Within r2SCAN+rVV10, the VTc(111) (Pm-3m)/BaMoO4(101) (I4_1/a) interface is found to have a shortest interatomic distance across the interface of 1.77 Å and an interfacial dipole of 2.55 eV. Within r2SCAN+rVV10, the InGaP2(100) (P-4m2) [zincblende (110)]/BaSnO3(110) (Pm-3m) interface is found to have a work per unit area to separate the interface into two free surfaces of 1.44 J/m^2, a shortest interatomic distance across the interface of 1.94 Å and an interfacial dipole of 1.16 eV. the PrBr3(10-10) (P6_3/m)/SrZnF4(112) (I4_1/a) interface was studied in r2SCAN+rVV10, where its work per unit area to separate the interface into two free surfaces equals 0.636 J/m^2, its shortest interatomic distance across the interface equals 2.16 Å and its interfacial dipole equals 0.834 eV. Within DFT-r2SCAN, the amorphous HfO2/Rh3Sr interface (remark: a learned potential made the glass) is found to have a metal work function after separation from the dielectric of 2.57 eV and an unrelaxed work of separation of 2.45 J/m^2. the interface of Cd0.75Zn0.25Se with Cd0.625Mg0.375S0.0625Se0.9375, pseudomorphic on InP(001) was studied in HSE06 + spin-orbit coupling, where its CBO (Cd0.625Mg0.375S0.0625Se0.9375 − Cd0.75Zn0.25Se) equals 0.263 eV, its VBO (Cd0.75Zn0.25Se − Cd0.625Mg0.375S0.0625Se0.9375) equals 0.310 eV, its computed band gap E_g of Cd0.75Zn0.25Se equals 1.51 eV and its computed band gap E_g of Cd0.625Mg0.375S0.0625Se0.9375 equals 2.08 eV. Within r2SCAN+rVV10, Im-3m Na(110) on Pm-3m RbCaF3(110) is found to have a shortest interatomic distance across the interface of 2.18 Å and an interfacial dipole of 0.551 eV. Within r2SCAN+rVV10 with HSE06 band edges, a phosphorene/In2Se3-oct van der Waals heterostructure (remark: unreliable, as it has next to no gap) is found to have a CBO (phosphorene − In2Se3-oct) of 1.23 eV. Within r2SCAN+rVV10 with HSE06 band edges, MgAl2C2(10-11) (P-3m1) on CuGaSe2(110) (I-42d) is found to have a VBO (MgAl2C2 − CuGaSe2) of 0.113 eV and a CBO (MgAl2C2 − CuGaSe2) of 1.28 eV.